First-principles data

When Ga diffusing along the Σ7 (321) grain boundary with symmetric tilt about [1̄11] in face-centred cubic Al is calculated with RPBE (remark: the same calculation in r2SCAN missed its lab check), the migration barrier of the pair of substitutional Ga and a vacancy on Al sites (along [-111]) is 0.46 eV and the migration barrier of the pair of substitutional Ga and a vacancy on Al sites (along [1-45]) is 0.46 eV.